DFT results

Pb substituting for In in UNi4In (space group F-43m) (1 in 4) was studied in DFT-PBEsol, where its spin polarization ratio near the Fermi energy equals 33.08 %.

Within DFT-PBEsol, La4GeBiTe2 (space group P2/m) is found to have a DOS within ~0.4 eV of E_F of 0.352 states/eV per atom.

Within DFT-PBEsol, a neutral Sc vacancy in Ba2ScFeO6 (space group Fm-3m) (40-atom cell, from the pure elements) (remark: not the ground state; doubtful: the cell isn't fully relaxed) is found to have a defect formation energy of 11.64 eV.

Within r2SCAN+SOC, V(C)^0 in Zr4CuC2N (space group R-3m) (32-atom supercell, referenced to the pure elements) (remark: doubtful: it includes the strain energy of another functional's geometry) is found to have a defect formation energy of 2.38 eV.

Pt(Ru) (site 4 of 4) in Ru7Ni3 (space group P-6m2) (with 14.3% platinum) was studied in DFT-r2SCAN, where its DOS within ~0.4 eV of E_F equals 1.033 states/eV per atom, its spin polarization ratio near the Fermi energy equals -30.23 %, its total spin moment per cell equals 2.01 μB and its maximum local spin moment equals 0.814 μB.

CoPtGe4 (space group R-3m) was studied in DFT-HSE06, where its DOS within ~0.4 eV of E_F equals 0.222 states/eV per atom.

Within BLYP, V(Sr)^0 in Sr2MgS3 (space group P-3m1) (24-atom supercell) (remark: doubtful: the moment doesn't fit the electron count, so bands are partly filled on this k-mesh) is found to have a total spin moment per cell of 1.826 μB and a maximum local spin moment of 0.176 μB.

Within DFT-PBEsol, KCN(010) (space group Cc) (thickness t = 10.9 Å) is found to have a conduction band minimum below the vacuum level of 0.88 eV.

Within DFT-r2SCAN, MgTiIrAl(110) (space group F-43m) (thickness t = 13.1 Å) is found to have a surface formation energy of 1.92 J/m2.

Ba2PtCuSb2 (space group P-6m2) was studied in BLYP (remark: doubtful), where its DOS within ~0.4 eV of E_F equals 0.389 states/eV per atom.

V substituting for Zn in ZnMoO4 (space group P2/c) (1 in 4) was studied in r2SCAN+D3(BJ), where its ΔE_sub equals -1.84 eV.

Ta4CN(010) (space group C2/m) (thickness t = 6.2 Å) was studied in DFT-PBEsol, where its surface formation energy equals 3.53 J/m2.

LaAlPb2 (space group P-3m1) was studied in DFT-HSE06, where its volume equals 30.1 Å^3/atom.

Pt2Ga3 (space group C2/m) was studied in DFT-HSE06, where its DOS within ~0.4 eV of E_F equals 0.186 states/eV per atom.

MgRuAs (space group P-62m) was studied in r2SCAN+SOC, where its ΔH_f equals -0.44 eV atom⁻¹.

Within DFT-HSE06, Sr(Ba) in Ba2Ti5O9 (space group P4/mmm) (1 of 4 replaced) (remark: doubtful: it includes the strain energy of another functional's geometry) is found to have a ΔE_sub of -0.12 eV.

Within DFT-HSE06, ZrTiV2N4 (space group R-3m) is found to have a ΔH_f of -1.36 eV atom⁻¹.

GdPdAl(10-10) (space group P-62m) (thickness t = 18.5 Å) was studied in DFT-HSE06, where its vacuum work function equals 2.89 eV.

Within SevenNet-l3i5+D3(BJ) (machine-learned potential), La2SSe2 (space group Cmcm) is found to have a volume of 27.9 Å^3/atom.

Ba(La) in LaIr3Pt2 (space group P6/mmm) (1 of 6 replaced) was studied in r2SCAN+rVV10+SOC, where its DOS within ~0.4 eV of E_F equals 0.833 states/eV per atom.

Within DFT-HSE06, V2Mo5(100) (space group C2/m) (thickness t = 9.6 Å) is found to have a vacuum work function of 4.18 eV.

Experiment gives BaF2 (fluorite, Fm-3m) a surface energy of 0.28 J/m² (controlled cleavage). Within DFT (LDA), a (110) slab of frankdicksonite (BaF2) (thickness t = 10.9 Å) (remark: doubtful: it includes the strain energy of another functional's geometry) is found to have a surface formation energy of 0.55 J/m2.

Mg4MnSTe4 (space group I-4) was studied in DFT-r2SCAN (remark: doubtful), where its hole conductivity effective mass (directional harmonic mean) equals 0.611 m_0.

Within r2SCAN-L, Zn substituting for Al in YAlGeO5 (space group Pbam) (1 in 4) is found to have a total spin moment per cell of 1 μB and a maximum local spin moment of 0.266 μB.

Y5RuCu4 (space group P4/mmm) was studied in DFT-PBEsol, where its minimum optical phonon frequency ω_min at the Γ point (imaginary modes negative) equals 45.58 cm^-1.

A sheet of SnZnTe2 (space group P63mc) (1 layer) was studied in rVV10 (remark: doubtful), where its electron effective mass m* equals 0.34 m_0.

Within DFT-PBEsol, Sr substituting for Ba in Ba2Cu6P3 (space group P-62m) (1 in 6) is found to have a DOS within ~0.4 eV of E_F of 0.264 states/eV per atom.

A slab cut parallel to the (010) plane of BaSr2FeO5 (with a thickness of about 12 Å, orientation given in the ordered crystal's own axes) was studied in HSE12, where its maximum local spin moment equals 4.001 μB.

Within DFT-PBEsol, BaRu2Ge2(010) (space group Fddd) (thickness t = 10.5 Å) is found to have a DOS within ~0.2 eV of E_F of 0.714 states/eV per atom.

Ca2Mg3Y (space group P4/mmm) was studied in DFT-r2SCAN, where its length of lattice vector a equals 3.911 Å, its unit-cell edge length c equals 11.78 Å, its volumetric mass density equals 2.230 g/cc, its ⟨d_NN⟩ equals 3.374 Å and its min. internuclear distance equals 3.321 Å.

SrAuSn2(001) (space group Cmcm) (thickness t = 9.3 Å) was studied in PET-MAD-S 1.6 (machine-learned potential), where its surface formation energy equals 0.58 J/m2.

The (0001) surface of MgCoO3 (space group R-3) (4.5 Å film) was studied in r2SCAN+rVV10, where its maximum local spin moment equals 0.747 μB.